DFT results

formula	symmetry	system	functional	result
ScNbO2	R-3m	-	MACE-MPA-0 (machine-learned potential)	minimum optical phonon frequency ω_min at the Γ point (imaginary modes negative) 156.9 cm-1
rock-salt SrS	-	+3% uniaxial strain parallel to [001]	PET-MAD-S 1.6 (machine-learned potential)	minimum optical phonon frequency ω_min at the Γ point (imaginary modes negative) 147.4 cm-1
SrZrN2	R-3m	-2.4% biaxial (0001) strain at constant perpendicular cell length	DFT (LDA)	minimum optical phonon frequency ω_min at the Γ point (imaginary modes negative) 133.6 cm-1
In4GaSbAs4	I4mm	-	SevenNet-l3i5 (machine-learned potential)	minimum optical phonon frequency ω_min at the Γ point (imaginary modes negative) -87.70 cm-1
cubic ZnS	-	(001)-plane biaxial strain: +0.5%	DFT-PBEsol	minimum optical phonon frequency ω_min at the Γ point (imaginary modes negative) 279.0 cm-1
YPbPS	P4/mmm	(001)-plane biaxial strain: -4.5%	MACE-MPA-0 (machine-learned potential)	minimum optical phonon frequency ω_min at the Γ point (imaginary modes negative) 27.86 cm-1
AgCuIn4	I422	uniaxial strain ∥ [001]: +3%, transverse dimensions constant	DFT-r2SCAN	minimum optical phonon frequency ω_min at the Γ point (imaginary modes negative) 54.59 cm-1
Pb2HfNbO6	P4mm	-	MACE-MPA-0 (machine-learned potential)	minimum optical phonon frequency ω_min at the Γ point (imaginary modes negative) 36.00 cm-1
MoSSe	-	freestanding sheet, in-plane ε_xx = ε_yy = +1.2%	GFN1-xTB (tight binding)	minimum optical phonon frequency ω_min at the Γ point (imaginary modes negative) 94.76 cm-1
MgCu2ZnO4	Pm	-	MACE-MPA-0 (machine-learned potential)	minimum optical phonon frequency ω_min at the Γ point (imaginary modes negative) 70.48 cm-1
tetragonal perovskite BaTiO3	-	(100)-plane biaxial strain: -1.5%	DFT (LDA)	minimum optical phonon frequency ω_min at the Γ point (imaginary modes negative) -162.5 cm-1
wurtzite ZnO	P63mc	+0.8% uniaxial strain along [1-100]	Tersoff (force field)	minimum optical phonon frequency ω_min at the Γ point (imaginary modes negative) 128.2 cm-1
InGa3SeS3	P3m1	-	PBE+D3(BJ)	minimum optical phonon frequency ω_min at the Γ point (imaginary modes negative) 18.90 cm-1
MgZn2SSe2	P3m1	lattice fixed to that of CdZn2SSe2	DFT-PBEsol	minimum optical phonon frequency ω_min at the Γ point (imaginary modes negative) 48.27 cm-1; ε_∞ (isotropic average) 6.167; directionally averaged long-wavelength refractive index 2.483; optical birefringence (extraordinary minus ordinary) -0.086
ordered GaP0.5Sb0.5	P-4m2	lattice fixed to that of In2PSb	DFT (LDA)	minimum optical phonon frequency ω_min at the Γ point (imaginary modes negative) 75.03 cm-1
KScHf2O6	Pmm2	-	PET-OMat-S (machine-learned potential)	minimum optical phonon frequency ω_min at the Γ point (imaginary modes negative) 19.40 cm-1